| Formula | System | Method | Normal kinetic energy of SiHCl2 at 346.19 fs [eV] | Normal kinetic energy of SiHCl2 at 477.92 fs [eV] |
|---|---|---|---|---|
| H-passivated Si(111) (initially one H per top-layer Si) with HCl added at a coverage of 5.2 nm⁻² | recoil ejection of SiHCl2 from the surface, T = 0 K, supercell area 1.15 nm², one trajectory following a 4.954 eV outward normal recoil of the whole SiHCl2 species, with its Si atom 2.82 Å deeper than the topmost atom and 1 Si–Si bond to the surface | r²SCAN molecular dynamics | 0.08 | 0.07 |